DFT results

NaLiPbGeS4 in I-4 by GGA-PBEsol -> average high-frequency dielectric constant 7.518, isotropically averaged refractive index n(λ → ∞) 2.742, birefringence (ne − no) 0.190
monoclinic Cs₃KRb₂Au₃Cl₃ in Cm, monoclinic by r2SCAN+D4 -> average high-frequency dielectric constant 3.005, isotropically averaged refractive index n(λ → ∞) 1.734
trigonal Ba₂ZnF₆ in P3̄m1, trigonal, -0.75% uniaxial strain parallel to [0001] by N12 -> average high-frequency dielectric constant 2.557, isotropically averaged refractive index n(λ → ∞) 1.599, birefringence (ne − no) -0.001
AgZnAsSe4 in I-4 by r2SCAN meta-GGA (remark: doubtful) -> average high-frequency dielectric constant 9.318, isotropically averaged refractive index n(λ → ∞) 3.053
monoclinic InGaAl₂P₄ in Cm, monoclinic by r2SCAN+D3(BJ) -> average high-frequency dielectric constant 8.353, isotropically averaged refractive index n(λ → ∞) 2.890
monoclinic Ag₂Al₂S₃O in Pc, monoclinic by GGA-PBEsol -> average high-frequency dielectric constant 5.841, isotropically averaged refractive index n(λ → ∞) 2.417
triclinic ScZn₂SbS₃O₃ in P1, triclinic by GGA-PBEsol (remark: doubtful) -> average high-frequency dielectric constant 7.644, isotropically averaged refractive index n(λ → ∞) 2.765
rhombohedral NaBiHf₂O₆ in R3, rhombohedral, +1% uniaxial strain parallel to [112̄0] by r2SCAN+D3(BJ)-ATM -> average high-frequency dielectric constant 4.609, isotropically averaged refractive index n(λ → ∞) 2.147